DFT-PBEsol predicts that B on the Si site (B_Si) (site 4 of 4) in monoclinic SnSi4C3Ge2 (space group Cm) (on 1 of 12 sublattice sites) has an a-axis length of 5.938 Å, a unit-cell edge length b of 3.429 Å, a c-axis lattice parameter of 14.67 Å, a mean dopant–nearest-neighbour distance of 1.640 Å and a change in cell volume per atom of -2.424 %. DFT-PBE gives trigonal CaInAl2As (space group P3m1) an a-axis length of 4.384 Å and a c-axis lattice parameter of 7.384 Å.